First-principles data

## tetragonal SnGe2 (I-4m2, no. 119), (100) slab, 4.2 Å film with H-terminated surfaces
HSE12+SOC results
calculated band gap: 2.01 eV

## orthorhombic NaLi2Sc6Nb3N12 (Fmm2, no. 42)
MACE-MPA-0 (machine-learned potential) results
energy of formation: -1.42 eV per atom

## monoclinic V2W2BC3 (Cm, no. 8)
GGA-PBEsol results
volume: 9.4 Å³ per atom

## tetragonal Mo2VO6 (P42/mnm, no. 136), (001) slab, t_film = 4.2 Å
SevenNet-l3i5 (machine-learned potential) results
surface energy: 1.89 J/m²